First-principles data

Task: estimate the r2SCAN molecular dynamics result for the recoil ejection of S from the surface of initially bare Mo(100), then modified (added S: 10.1 per nm²) (kick along the outward normal to the S atom, which has 4 S-Mo bonds to the surface and is outermost, 0.79 nm² cell at 0 K, one trajectory after a recoil of 5.7 eV).
Answer: restoring force on S at 9.22 fs 3.12 eV/Å, restoring force on S at 20.33 fs 3.31 eV/Å, restoring force on S at 35.26 fs 2.50 eV/Å, restoring force on S at 52.57 fs 0.90 eV/Å, restoring force on S at 77.73 fs 0.45 eV/Å and restoring force on S at 111.7 fs 0.12 eV/Å